| compound | space group | method | remark | structural energy difference ΔE relative to the bcc phase [meV/atom] |
|---|---|---|---|---|
| hcp niobium metal | - | WC | doubtful: it includes the strain energy of another functional's geometry | 317.6 |
| Fe (elemental iron) | Fm-3m | DFT-LDA | doubtful | -99.29 |
| hcp Ta | P63/mmc | DFT (PBE) | doubtful: it includes the strain energy of another functional's geometry | 273.5 |
| α-zirconium | P6_3/mmc | SCAN | doubtful: it includes the strain energy of another functional's geometry | -94.76 |